## monoanion [Cu(C$_8$H$_4$O$_4$)(H$_2$O)$_2$]⁻ in water solution, T-shaped, singlet, ligand bound by 1 carboxyl O; ligand, in any protonation state: phthalate
ωB97M-V/SMD//B3LYP-D4 with no outer waters results
intrinsic atomic orbital charge on Cu: 0.72 e
intrinsic atomic orbital charge on the phthalate ligand: -1.76 e
mean intrinsic atomic orbital charge per water ligand: 0.02 e
intrinsic atomic orbital charge on the most positive H: 0.441 e